Relaxed structures from a DFT study of the ligand transfer Cl* + HI → I* + HCl, which hands I to a top La atom (originally bonded to 8 Cl) on LaCl3(10-10)

They can include metastable forms and reference structures, such as a clean host or a free molecule. Learned potentials proposed many of the starting structures, and made any amorphous part.

A slab (72 Cl and 24 La atoms), relaxed in r2SCAN+rVV10 with the first 24 atoms held:
96
Lattice="14.9225 0 0 7.4612 13.1115 0 0 0 27.5" pbc="T T F"
Cl 4.605 1.092 6.001
Cl 12.065 1.092 6
Cl 4.604 5.463 6
Cl 12.065 5.463 6
Cl 12.065 9.834 6
Cl 19.526 9.833 6
Cl 1.692 1.092 7.38
Cl 9.152 1.092 7.381
Cl 9.153 5.463 7.381
Cl 16.614 5.463 7.381
Cl 9.153 9.833 7.381
Cl 16.614 9.833 7.381
La 3.735 3.277 7.649
La 11.196 3.277 7.649
La 11.196 7.648 7.649
La 18.657 7.647 7.649
La 11.196 12.018 7.649
La 18.657 12.018 7.649
Cl 6.613 3.278 7.956
Cl 14.074 3.277 7.956
Cl 6.613 7.648 7.956
Cl 14.074 7.648 7.956
Cl 14.074 12.018 7.956
Cl 21.535 12.018 7.956
Cl 4.498 1.092 9.484
Cl 11.959 1.092 9.484
Cl 4.498 5.463 9.484
Cl 11.959 5.463 9.484
Cl 11.959 9.833 9.484
Cl 19.42 9.833 9.484
La 7.428 1.092 9.77
La 14.889 1.092 9.769
La 7.428 5.462 9.77
La 14.889 5.462 9.769
La 7.428 9.833 9.769
La 14.889 9.833 9.769
Cl 1.935 3.277 9.969
Cl 9.396 3.277 9.969
Cl 9.396 7.648 9.969
Cl 16.857 7.648 9.969
Cl 9.396 12.018 9.969
Cl 16.857 12.018 9.969
Cl 6.286 3.278 11.385
Cl 13.748 3.278 11.384
Cl 6.286 7.648 11.385
Cl 13.747 7.648 11.385
Cl 13.747 12.019 11.385
Cl 21.208 12.018 11.385
Cl 1.171 1.092 12.47
Cl 8.632 1.092 12.47
Cl 8.632 5.463 12.469
Cl 16.094 5.463 12.47
Cl 8.632 9.833 12.47
Cl 16.093 9.833 12.47
Cl 5.523 1.092 13.885
Cl 12.984 1.093 13.885
Cl 5.523 5.462 13.884
Cl 12.984 5.462 13.885
Cl 12.984 9.833 13.884
Cl 20.445 9.833 13.885
La 7.491 3.277 14.086
La 14.953 3.278 14.086
La 7.492 7.648 14.085
La 14.952 7.649 14.085
La 7.491 12.019 14.085
La 14.952 12.018 14.086
Cl 2.96 3.278 14.368
Cl 10.421 3.277 14.37
Cl 10.422 7.648 14.368
Cl 17.883 7.648 14.369
Cl 10.421 12.018 14.369
Cl 17.883 12.018 14.369
Cl 0.845 1.093 15.898
Cl 8.305 1.092 15.899
Cl 8.306 5.463 15.898
Cl 15.767 5.462 15.898
Cl 8.306 9.833 15.898
Cl 15.767 9.833 15.898
La 3.721 1.092 16.206
La 11.183 1.091 16.205
La 3.723 5.463 16.204
La 11.184 5.462 16.205
La 11.183 9.832 16.204
La 18.645 9.833 16.206
Cl 5.766 3.279 16.474
Cl 13.227 3.278 16.475
Cl 5.766 7.646 16.474
Cl 13.228 7.648 16.474
Cl 13.227 12.017 16.474
Cl 20.689 12.019 16.475
Cl 2.851 3.275 17.85
Cl 10.313 3.278 17.852
Cl 10.313 7.648 17.851
Cl 17.774 7.648 17.851
Cl 10.312 12.02 17.851
Cl 17.774 12.018 17.852

A slab (72 Cl, 1 H, 1 I and 24 La atoms), relaxed in r2SCAN+rVV10 with the first 24 atoms held:
98
Lattice="14.9225 0 0 7.4612 13.1115 0 0 0 27.5" pbc="T T F"
Cl 4.605 1.092 6.001
Cl 12.065 1.092 6
Cl 4.604 5.463 6
Cl 12.065 5.463 6
Cl 12.065 9.834 6
Cl 19.526 9.833 6
Cl 1.692 1.092 7.38
Cl 9.152 1.092 7.381
Cl 9.153 5.463 7.381
Cl 16.614 5.463 7.381
Cl 9.153 9.833 7.381
Cl 16.614 9.833 7.381
La 3.735 3.277 7.649
La 11.196 3.277 7.649
La 11.196 7.648 7.649
La 18.657 7.647 7.649
La 11.196 12.018 7.649
La 18.657 12.018 7.649
Cl 6.613 3.278 7.956
Cl 14.074 3.277 7.956
Cl 6.613 7.648 7.956
Cl 14.074 7.648 7.956
Cl 14.074 12.018 7.956
Cl 21.535 12.018 7.956
Cl 4.499 1.092 9.485
Cl 11.958 1.093 9.481
Cl 4.498 5.46 9.484
Cl 11.959 5.463 9.485
Cl 11.959 9.836 9.485
Cl 19.42 9.833 9.485
La 7.43 1.092 9.774
La 14.888 1.093 9.769
La 7.43 5.458 9.769
La 14.887 5.461 9.768
La 7.426 9.834 9.766
La 14.891 9.837 9.77
Cl 1.933 3.276 9.97
Cl 9.399 3.275 9.969
Cl 9.396 7.648 9.969
Cl 16.856 7.648 9.97
Cl 9.393 12.021 9.97
Cl 16.86 12.02 9.97
Cl 6.295 3.273 11.39
Cl 13.74 3.271 11.388
Cl 6.287 7.639 11.375
Cl 13.746 7.654 11.379
Cl 13.755 12.023 11.39
Cl 21.199 12.028 11.384
Cl 1.157 1.094 12.476
Cl 8.641 1.093 12.48
Cl 8.641 5.454 12.471
Cl 16.088 5.457 12.465
Cl 8.629 9.839 12.459
Cl 16.1 9.84 12.473
Cl 20.437 9.817 13.846
Cl 5.534 1.094 13.901
Cl 12.977 1.097 13.947
Cl 5.524 5.449 13.88
Cl 12.978 5.47 13.865
Cl 12.986 9.847 13.88
La 7.507 3.272 14.102
La 14.942 3.281 14.089
La 7.486 7.646 14.068
La 14.945 7.649 14.074
La 7.479 12.014 14.079
La 14.966 12.026 14.1
Cl 17.878 7.63 14.349
Cl 10.42 7.664 14.349
Cl 2.952 3.269 14.37
Cl 10.426 3.26 14.408
Cl 10.413 12.03 14.367
Cl 17.885 12.04 14.407
Cl 0.826 1.091 15.913
Cl 8.323 1.09 15.934
Cl 8.294 5.482 15.891
Cl 15.768 5.471 15.891
Cl 8.306 9.828 15.882
Cl 15.758 9.819 15.893
La 3.712 1.093 16.207
La 3.723 5.458 16.196
La 11.168 5.489 16.182
La 11.181 9.842 16.193
La 18.637 9.81 16.169
La 11.215 1.094 16.326
Cl 5.761 3.277 16.484
Cl 13.227 3.353 16.488
Cl 5.763 7.647 16.458
Cl 13.221 7.654 16.464
Cl 20.684 11.932 16.452
Cl 13.22 12.021 16.484
Cl 10.306 7.673 17.846
Cl 2.84 3.279 17.855
Cl 10.275 3.364 17.861
Cl 17.781 7.636 17.85
Cl 17.758 11.937 17.876
Cl 10.296 12.02 17.852
I 13.011 1.145 19.362
H 20.214 12.704 19.735

A slab (72 Cl, 1 H, 1 I and 24 La atoms), relaxed in r2SCAN+rVV10 with the first 24 atoms held:
98
Lattice="14.9225 0 0 7.4612 13.1115 0 0 0 27.5" pbc="T T F"
Cl 4.605 1.092 6.001
Cl 12.065 1.092 6
Cl 4.604 5.463 6
Cl 12.065 5.463 6
Cl 12.065 9.834 6
Cl 19.526 9.833 6
Cl 1.692 1.092 7.38
Cl 9.152 1.092 7.381
Cl 9.153 5.463 7.381
Cl 16.614 5.463 7.381
Cl 9.153 9.833 7.381
Cl 16.614 9.833 7.381
La 3.735 3.277 7.649
La 11.196 3.277 7.649
La 11.196 7.648 7.649
La 18.657 7.647 7.649
La 11.196 12.018 7.649
La 18.657 12.018 7.649
Cl 6.613 3.278 7.956
Cl 14.074 3.277 7.956
Cl 6.613 7.648 7.956
Cl 14.074 7.648 7.956
Cl 14.074 12.018 7.956
Cl 21.535 12.018 7.956
Cl 4.499 1.092 9.485
Cl 11.958 1.092 9.481
Cl 4.498 5.459 9.485
Cl 11.959 5.463 9.485
Cl 11.959 9.836 9.484
Cl 19.42 9.833 9.485
La 7.43 1.092 9.774
La 14.887 1.092 9.769
La 7.43 5.458 9.77
La 14.887 5.461 9.766
La 7.426 9.835 9.768
La 14.891 9.838 9.769
Cl 1.932 3.275 9.97
Cl 9.399 3.275 9.97
Cl 9.396 7.648 9.97
Cl 16.857 7.648 9.969
Cl 9.393 12.02 9.97
Cl 16.86 12.021 9.97
Cl 6.295 3.273 11.391
Cl 13.737 3.268 11.385
Cl 6.286 7.64 11.378
Cl 13.747 7.657 11.375
Cl 13.756 12.024 11.39
Cl 21.2 12.026 11.386
Cl 1.157 1.092 12.476
Cl 8.641 1.092 12.481
Cl 8.641 5.455 12.473
Cl 16.088 5.456 12.459
Cl 8.627 9.84 12.464
Cl 16.1 9.841 12.471
Cl 5.536 1.092 13.902
Cl 12.974 1.089 13.945
Cl 5.526 5.45 13.881
Cl 12.975 5.477 13.851
Cl 12.985 9.848 13.879
Cl 20.438 9.823 13.858
La 7.508 3.271 14.102
La 14.937 3.281 14.082
La 7.486 7.647 14.072
La 14.945 7.649 14.068
La 7.478 12.017 14.086
La 14.967 12.024 14.101
Cl 17.88 7.629 14.344
Cl 10.419 7.667 14.348
Cl 2.952 3.267 14.367
Cl 10.423 3.258 14.412
Cl 10.413 12.03 14.368
Cl 17.886 12.035 14.405
Cl 0.824 1.093 15.914
Cl 8.324 1.092 15.939
Cl 8.297 5.48 15.895
Cl 15.766 5.468 15.882
Cl 8.305 9.829 15.887
Cl 15.755 9.812 15.889
La 3.711 1.093 16.206
La 3.721 5.453 16.192
La 11.176 5.489 16.175
La 11.182 9.841 16.192
La 18.63 9.804 16.171
La 11.212 1.084 16.327
Cl 5.762 3.276 16.483
Cl 13.222 3.356 16.458
Cl 5.76 7.646 16.462
Cl 13.223 7.652 16.46
Cl 20.685 11.946 16.478
Cl 13.221 12.019 16.484
Cl 17.767 7.62 17.842
Cl 10.31 7.672 17.845
Cl 2.84 3.276 17.854
Cl 10.303 3.366 17.881
Cl 17.739 11.92 17.861
Cl 10.301 12.02 17.856
I 12.81 1.215 19.449
H 20.678 12.769 19.596

A slab (72 Cl, 1 H, 1 I and 24 La atoms), relaxed in r2SCAN+rVV10 with the first 24 atoms held:
98
Lattice="14.9225 0 0 7.4612 13.1115 0 0 0 27.5" pbc="T T F"
Cl 4.605 1.092 6.001
Cl 12.065 1.092 6
Cl 4.604 5.463 6
Cl 12.065 5.463 6
Cl 12.065 9.834 6
Cl 19.526 9.833 6
Cl 1.692 1.092 7.38
Cl 9.152 1.092 7.381
Cl 9.153 5.463 7.381
Cl 16.614 5.463 7.381
Cl 9.153 9.833 7.381
Cl 16.614 9.833 7.381
La 3.735 3.277 7.649
La 11.196 3.277 7.649
La 11.196 7.648 7.649
La 18.657 7.647 7.649
La 11.196 12.018 7.649
La 18.657 12.018 7.649
Cl 6.613 3.278 7.956
Cl 14.074 3.277 7.956
Cl 6.613 7.648 7.956
Cl 14.074 7.648 7.956
Cl 14.074 12.018 7.956
Cl 21.535 12.018 7.956
Cl 4.499 1.092 9.485
Cl 11.958 1.092 9.481
Cl 4.498 5.46 9.485
Cl 11.959 5.463 9.485
Cl 11.959 9.836 9.484
Cl 19.42 9.833 9.485
La 7.43 1.092 9.774
La 14.888 1.091 9.769
La 7.43 5.459 9.77
La 14.887 5.461 9.766
La 7.426 9.835 9.769
La 14.891 9.838 9.769
Cl 1.932 3.275 9.97
Cl 9.399 3.276 9.97
Cl 9.395 7.648 9.97
Cl 16.857 7.648 9.968
Cl 9.394 12.02 9.97
Cl 16.86 12.021 9.969
Cl 6.294 3.273 11.39
Cl 13.738 3.267 11.384
Cl 6.285 7.642 11.38
Cl 13.748 7.657 11.374
Cl 13.755 12.023 11.39
Cl 21.201 12.025 11.388
Cl 1.158 1.09 12.477
Cl 8.641 1.091 12.479
Cl 8.639 5.456 12.473
Cl 16.091 5.457 12.458
Cl 8.626 9.839 12.466
Cl 16.102 9.841 12.47
Cl 12.975 5.479 13.844
Cl 5.532 1.091 13.9
Cl 12.976 1.086 13.947
Cl 5.525 5.449 13.88
Cl 12.984 9.846 13.88
Cl 20.44 9.828 13.869
La 7.504 3.27 14.099
La 14.939 3.282 14.079
La 7.483 7.646 14.075
La 14.947 7.649 14.067
La 7.481 12.016 14.09
La 14.967 12.024 14.1
Cl 17.881 7.632 14.348
Cl 2.952 3.265 14.367
Cl 10.423 3.255 14.407
Cl 10.417 7.666 14.35
Cl 10.412 12.026 14.372
Cl 17.886 12.034 14.407
Cl 0.825 1.094 15.914
Cl 8.32 1.093 15.932
Cl 8.297 5.476 15.894
Cl 15.766 5.468 15.88
Cl 8.306 9.825 15.893
Cl 15.753 9.813 15.889
La 3.712 1.091 16.207
La 3.719 5.453 16.192
La 11.176 5.485 16.168
La 11.183 9.836 16.198
La 18.628 9.807 16.184
La 11.212 1.089 16.325
Cl 13.221 3.366 16.449
Cl 5.759 3.275 16.483
Cl 5.758 7.641 16.465
Cl 13.224 7.648 16.457
Cl 20.686 11.947 16.492
Cl 13.222 12.018 16.484
Cl 17.765 7.622 17.846
Cl 2.837 3.276 17.853
Cl 10.295 3.355 17.876
Cl 10.322 7.655 17.853
Cl 17.728 11.93 17.857
Cl 10.301 12.017 17.856
I 13.014 1.045 19.356
H 12.636 2.552 19.806

A slab (71 Cl, 1 I and 24 La atoms), relaxed in r2SCAN+rVV10 with the first 24 atoms held:
96
Lattice="14.9225 0 0 7.4612 13.1115 0 0 0 27.5" pbc="T T F"
Cl 4.605 1.092 6.001
Cl 12.065 1.092 6
Cl 4.604 5.463 6
Cl 12.065 5.463 6
Cl 12.065 9.834 6
Cl 19.526 9.833 6
Cl 1.692 1.092 7.38
Cl 9.152 1.092 7.381
Cl 9.153 5.463 7.381
Cl 16.614 5.463 7.381
Cl 9.153 9.833 7.381
Cl 16.614 9.833 7.381
La 3.735 3.277 7.649
La 11.196 3.277 7.649
La 11.196 7.648 7.649
La 18.657 7.647 7.649
La 11.196 12.018 7.649
La 18.657 12.018 7.649
Cl 6.613 3.278 7.956
Cl 14.074 3.277 7.956
Cl 6.613 7.648 7.956
Cl 14.074 7.648 7.956
Cl 14.074 12.018 7.956
Cl 21.535 12.018 7.956
Cl 4.499 1.092 9.485
Cl 11.959 1.095 9.484
Cl 4.499 5.463 9.485
Cl 11.959 5.46 9.484
Cl 11.959 9.831 9.486
Cl 19.42 9.835 9.487
La 7.43 1.092 9.768
La 14.889 1.097 9.772
La 7.43 5.462 9.768
La 14.888 5.458 9.772
La 7.426 9.838 9.768
La 14.887 9.828 9.768
Cl 1.937 3.277 9.97
Cl 9.397 3.277 9.966
Cl 16.855 7.646 9.967
Cl 9.395 7.65 9.967
Cl 9.394 12.021 9.967
Cl 16.857 12.016 9.967
Cl 6.293 3.278 11.384
Cl 13.76 3.277 11.403
Cl 6.288 7.65 11.378
Cl 13.742 7.629 11.395
Cl 13.749 12.016 11.379
Cl 21.203 12.037 11.395
Cl 1.182 1.088 12.468
Cl 8.645 1.094 12.466
Cl 8.646 5.46 12.466
Cl 16.105 5.467 12.468
Cl 8.639 9.842 12.459
Cl 16.1 9.825 12.459
Cl 5.534 1.089 13.869
Cl 5.534 5.465 13.868
Cl 12.993 9.823 13.874
Cl 20.454 9.843 13.873
Cl 13.011 1.149 13.982
Cl 13.011 5.406 13.981
La 7.507 3.278 14.082
La 15.019 3.277 14.101
La 14.956 7.646 14.089
La 7.498 7.66 14.068
La 7.495 12.02 14.09
La 14.958 12.006 14.069
Cl 2.998 3.277 14.36
Cl 10.438 3.278 14.419
Cl 10.428 7.644 14.371
Cl 17.908 7.665 14.353
Cl 10.447 12.001 14.355
Cl 17.888 12.022 14.371
Cl 0.92 1.037 15.874
Cl 8.267 1.062 15.886
Cl 8.269 5.494 15.884
Cl 15.843 5.517 15.874
Cl 8.313 9.843 15.889
Cl 15.773 9.822 15.889
La 3.766 1.08 16.199
La 3.766 5.475 16.198
La 11.194 9.839 16.198
La 18.655 9.826 16.198
La 11.118 1.061 16.267
La 11.119 5.492 16.267
Cl 5.792 3.278 16.471
Cl 5.784 7.667 16.465
Cl 13.216 7.657 16.489
Cl 13.246 12 16.466
Cl 20.676 12.009 16.489
I 13.452 3.276 17.076
Cl 2.865 3.277 17.825
Cl 10.085 3.281 17.817
Cl 17.806 7.648 17.855
Cl 10.281 7.686 17.875
Cl 10.344 12.017 17.855
Cl 17.741 11.978 17.875
